Simulation summary

| Compound | Space group | Case | measured | Method | Remark | Result |
|---|---|---|---|---|---|---|
| HfIrCoIn | Imm2 | - | - | HISS | - | density of states within about 0.4 eV of the Fermi energy 0.261 states/eV per atom; near-EF spin polarization 62.09 %; maximum local spin moment 1.707 μB |
| hexagonal Co1 Fe1 Si1 | P-62m, hexagonal | (10-10)-oriented surface, t_film = 10.1 Å | - | r2SCAN | doubtful | work function φ 4.50 eV |
| orthorhombic Mg1 Ni1 O2 | Pmmm, orthorhombic | substitutional Fe on the Ni site (FeNi), site fraction 1/8 | - | GW (G₀W₀@r2SCAN) | - | calculated HOMO-LUMO gap 2.330 eV |
| monoclinic Al1 As5 Ga6 P2 | Cm, monoclinic | substitutional Si on the Ga site (SiGa) (site 6 of 6), site fraction 1/12 | - | r2SCAN | - | a 17.11 Å; lattice constant b 4.023 Å; unit-cell parameter c 9.649 Å; ⟨d⟩ from the doped site to its 4 NNs 2.385 Å; volume change per atom 0.104 % |
| trigonal As2 Mg1 O6 | P-31m, trigonal | (11-20)-oriented surface, t_film = 7.2 Å | - | r2SCAN | - | surface formation energy 1.46 J m-2 |
| monoclinic S4 Se4 Ta1 W3 | Cm, monoclinic | substitutional Sb on the Se site (SbSe) (site 4 of 4), site fraction 1/8 | - | SCAN+rVV10 | doubtful: it includes the strain energy of another functional's geometry | substitution energy 2.10 eV |
| CdHg4Te5 | I-4m2 | - | - | PBEsol | - | atomic volume 34.7 Å³ per atom |
| W3Mo2Ni | Amm2 | - | - | EAM (force field) | - | B0 245 GPa |
| YbSi3 | I4/mmm | neutral Yb vacancy (12-fold site), 64-atom cell, Yb-rich | - | HSE06 | doubtful: it includes the strain energy of another functional's geometry | energy of formation 2.67 eV |
| monoclinic Ga1 Ge1 N1 Sr2 | P21/m, monoclinic | - | - | SOGGA11 | - | G_VRH 30.08 GPa; Hill-averaged Young's modulus 72.64 GPa; Poisson's ratio νH in the Hill approximation 0.207; polycrystalline P-wave velocity 4.279 km/s; transverse wave speed cT in a polycrystalline solid 2.600 km/s; Debye temperature from elastic constants 293.5 K |
| RbK2NbO4 | I-42m | (100) surface, 8.9 Å film | - | r2SCAN | - | electron affinity (EA) 2.28 eV |
| monoclinic As1 Nb2 P1 | C2, monoclinic | neutral vacancy on the Nb sublattice (VNb) (site 2 of 4), pure-element reservoirs, 36-atom supercell | - | rSCAN | doubtful: it includes the strain energy of another functional's geometry | energy of formation 4.31 eV |
| Mo3 Se10 W2 | - | substitutional Ta on the Mo site (TaMo) (site 3 of 3) in a sheet, dopant: Ta, 16.7% | - | r2SCAN+D3(BJ)-ATM | - | work function φ 5.49 eV |
| hexagonal Ru1 Sc6 Te2 | P-62m, hexagonal | - | - | PBEsol | - | atomic volume 21.3 Å³ per atom |
| monoclinic Au9 Ti1 | C2/m, monoclinic | - | - | r2SCAN | - | density of states within about 0.4 eV of the Fermi energy 0.433 states/eV per atom |
| hexagonal Ag1 Sc6 Zr2 | P-62m, hexagonal | - | - | PBEsol | - | calculated energy band gap 0.00 eV |
| ilmenite-type LiNbO3 | R-3 | - | LiNbO3 (R3c): Young's modulus 170 GPa; LiNbO3 (trigonal, R3c): shear modulus 66.86 GPa (single crystal, 298 K, Hill average of single-crystal constants, adiabatic, ultrasonic pulse) | optB88-vdW | - | G_VRH 40.79 GPa; Hill-averaged Young's modulus 105.2 GPa; elastic modulus C11 210.6 GPa; elastic modulus C12 99.51 GPa; elastic modulus C13 18.91 GPa; elastic modulus C33 118.9 GPa |
| BeCdGe2As4 | I-4 | - | - | LMBJ | - | harmonic average of the effective mass of holes over crystal directions 0.185 mₑ |
| cubic Br1 K3 O1 | Pm-3m, cubic | - | - | PBE0 | - | calculated largest gap near EF 2.847 eV; calculated HOMO-LUMO gap 2.847 eV |
| tetragonal In3 Sn1 | I4/mmm, tetragonal | (100)-oriented surface, t_film = 7.0 Å | - | r2SCAN | doubtful | density of states within about 0.2 eV of the Fermi energy 0.562 states/eV per atom |
| Ba2 La1 O3 | - | (001) slab, ~12 Å thick, indexed on the ordered crystal's axes | - | BLYP | - | density of states within about 0.2 eV of the Fermi energy 0.313 states/eV per atom |
| monoclinic Ag2 Se8 Sn3 | C2/m, monoclinic | (110)-oriented surface, t_film = 13.0 Å | - | HISS | - | calculated minimum direct band gap 1.630 eV |
| orthorhombic Au2 In1 Sb1 | Pmmn, orthorhombic | (100)-oriented surface, t_film = 8.8 Å | - | LDA | - | work function φ 4.57 eV |
| Ba2BiTaO6 | C2/m | Ru substituting for Ta, 1 in 4 | - | HSE06 | doubtful: it includes the strain energy of another functional's geometry | substitution energy 7.29 eV |